r2SCAN+rVV10 run on ZnNiP2S6 in Cc finished: highest magnetic moment on any atom = 1.42 μB, μ_0M_s = 0.00 T, energy change from FM to the most stable non-FM ordering = -2 meV per magnetic atom
r2SCAN+rVV10 run on Li2AgAs in Cmcm, neutral Ag vacancy finished: vacancy-induced Δμ_tot = 0.00 μB
r2SCAN meta-GGA run on Cd2InO2(BO3) in Pbam, (201) slab finished: surface energy = 0.86 J m⁻²
r2SCAN+rVV10 run on Cs8TlPb8Br23 in Cm finished: ΔHf = -1.39 eV/atom
r2SCAN meta-GGA run on CeCo2P2 in I4/mmm finished: volume = 14.3 Å³/atom
r2SCAN meta-GGA run on KLaAu2Sb2 in P63/mmc finished: mass per unit volume = 7.64 g/cm3, cohesive energy (E_coh) = 3.66 eV/atom, DOS at the Fermi level = 0.132 per eV per atom
r2SCAN+rVV10 run on Ge17P6Te3 in R-3c finished: mass per unit volume = 5.38 g/cm3, cohesive energy (E_coh) = 3.71 eV/atom
r2SCAN meta-GGA run on Hf2Sn4Ta2O13 in P1 (remark: with spin-orbit coupling) finished: decomposition energy (negative if stable) = 51 meV atom⁻¹
r2SCAN+rVV10 run on ScZrGe2 in Amm2 finished: average vacancy-set energy = 2.00 eV
DFT (PBEsol) run on Ba2Sc8Ni7Sb8S2 in P-4m2 finished: shear modulus = 51 GPa, E = 128 GPa
r2SCAN meta-GGA run on HgSi2O4 in F-43m finished: shear modulus = 63.1 GPa, E = 167 GPa
HSE06 hybrid DFT run on K6SrSi4O12 in C2/m finished: computed band gap = 5.62 eV
r2SCAN meta-GGA run on NaHfS2 in P63/mmc, He at an interstitial site finished: He binding energy (one added atom) = -0.49 eV, effective volume of one added helium atom = 4.2 Å3, change in total magnetic moment of the cell on adding one He atom = 0.00 μB
r2SCAN meta-GGA run on Fe7B2 in Cmmm finished: ΔHf = -0.15 eV/atom
r2SCAN meta-GGA run on VRh3 in Pm-3m finished: ΔHf = -0.41 eV/atom
r2SCAN meta-GGA run on (10-18) CoV3N4 surface in P63/mmc finished: vacuum work function = 4.04 eV